With RPBE, we obtain for a perfect crystal of bcc Mo (pulled normal to (310) at 0 K with the lateral lattice held and no shear, in its smallest cell, which allows no slip, tension positive) a normal stress σ at a strain of 0% of -0.2 GPa, a normal stress σ at a strain of 3% of 11.3 GPa, a normal stress σ at a strain of 6% of 20.4 GPa, a normal stress σ at a strain of 9% of 27.4 GPa, a normal stress σ at a strain of 12% of 32.4 GPa and a normal stress σ at a strain of 15% of 35.3 GPa.
Calculations on Ni substituting for W at the Σ7 (321)[-111] symmetric tilt grain boundary in bcc W (one Ni atom per 0.38 nm² of boundary, pulled along its normal at 0 K with the lateral lattice held, 60-site bicrystal 5.5 Å across at its narrowest with boundaries 13 Å apart, strain counted from the clean bicrystal's length, tension positive) with DFT (PBEsol) (remark: not fully relaxed) yield a normal stress σ at a strain of 10.5% of 22.2 GPa and a normal stress σ at a strain of 12% of 21.5 GPa.